Computed values

ZrW2Fe9 [R-3m]; DFT (r2SCAN); bare plasma frequency ωpl: 2.76 eV; √⟨v_F²⟩: 2.65 ×10⁵ m/s; product of resistivity and mean free path: 18.4 ×10⁻¹⁶ Ω m²; ωp,min: 2.66 eV; ωp,max: 2.80 eV; figure of merit ρλ along the optimal transport axis: 17.5 ×10⁻¹⁶ Ω m²
La2Au4GaSn3 [P-4m2]; DFT (r2SCAN); mean Bader basin volume V_Bader of La: 24.1 Å3; mean Bader basin volume V_Bader of Au: 25.9 Å3; mean Bader basin volume V_Bader of Ga: 17.7 Å3; mean Bader basin volume V_Bader of Sn: 21.8 Å3
VWIr6 [P-6m2]; DFT (r2SCAN); V/N: 14 A^3/atom
Ca3Zn11 [Immm]; DFT (r2SCAN); E_form: -0.3 eV per atom
Ba3AuN [P21/m]; r2SCAN+rVV10; mean Bader basin volume V_Bader of Ba: 36.0 Å3; mean Bader basin volume V_Bader of Au: 51.6 Å3; mean Bader basin volume V_Bader of N: 22.0 Å3
CeSeCl [P21/c]; r2SCAN+rVV10 shifted to the HSE06 gap; direct absorption edge (α = 1 μm⁻¹): 3.24 eV; calculated absorption edge offset above Eg: 0.06 eV; direct absorption edge (α = 10 μm⁻¹): 3.31 eV; α_dir(589 nm): 0.00 per μm; ideal solar cell efficiency for a 0.5 μm thick absorber with direct absorption only: 2.0 %
Sn2Sb [I4/mmm]; r2SCAN+rVV10; mean Bader basin volume V_Bader of Sn: 26.4 Å3; mean Bader basin volume V_Bader of Sb: 28.5 Å3
In3NpCl7 [Cm]; r2SCAN+rVV10; VB effective density of states at 300 K: 4.1e+19 cm^-3; VB1–VB2 splitting in the spin channel of the VBM: 0.40 eV; energy distance to the opposite-spin VBM: 0.21 eV
CrNbF6 [P-1]; r2SCAN+U; electron band mass: 8.20 m_0
YZrCu [P4/nmm]; DFT (r2SCAN); real part of the dielectric function at 633 nm: -6.3; imaginary part of the dielectric function at 633 nm: 22
Hf6As2S [C2/m]; DFT (r2SCAN); CIE 1976 lightness: 76; redness (a*): 0.00; b* coordinate in CIELAB colour space: 2; chroma (C*ab): 2
NbVCu2Si4 [P4mm]; DFT (r2SCAN); V/N: 13 A^3/atom
Ca2RhZn [P21/m]; DFT (r2SCAN); calculated VBM–CBM gap: 0.0 eV
La2Pt4InSi3 [P-4m2]; DFT (r2SCAN); real part of the dielectric function at 633 nm: -2.5; imaginary part of the dielectric function at 633 nm: 11
AuZr2S4 [Fd-3m]; DFT (r2SCAN); reflection dip wavelength λ_dip: 500 nm; reflectivity at the dip: 32 %
Cu3Fe4CmO12 [Im-3]; r2SCAN+U; Cu–O nearest-neighbor distance: 1.87 angstrom; Fe–O nearest-neighbor distance: 2.00 angstrom; shortest Cm–O bond length: 2.60 angstrom